1. Ti2Co2Cu(100) slab [P4/mbm], film thickness 13.3 Å: r²SCAN density of states within about 0.2 eV of the Fermi level 0.799 states/eV per atom
2. Zr4PtSi(101) slab [P4/mcc], film thickness 6.2 Å: PET-MAD-S 1.6 (machine-learned potential) surface energy 1.9 J/m²
3. Zr5AlPb2(101) slab [I4/mcm], film thickness 12.3 Å: BEEF-vdW work function 3.8 eV
4. SmScGe(100) slab [I4/mmm], film thickness 8.6 Å: GGA-PBEsol work function 2.9 eV